Calculated properties

GGA-PBEsol run on orthorhombic Ba2CuO3 (space group Immm, #71), La_Ba defect, 1 in 10 (remark: doubtful: a missing or small moment may come from starting with too little spin, or none) finished: substitution energy E_sub = -1.82 eV
GGA-PBEsol run on monoclinic ScTl2SbTe4 (space group P2/m, #10), Cd_Tl defect (site 1 of 2), 1 in 8 finished: substitution energy E_sub = 0.54 eV
optB86b-vdW run on orthorhombic Cd2HgS2Se (space group Cmc2_1, #36), Al_Hg defect, 1 in 6 (remark: doubtful: it includes the strain energy of another functional's geometry) finished: substitution energy E_sub = -1.39 eV
SOGGA run on hexagonal Ti6CSb2 (space group P-62m, #189), Si_C defect, 1 in 6 (remark: doubtful: it includes the strain energy of another functional's geometry) finished: substitution energy E_sub = -1.14 eV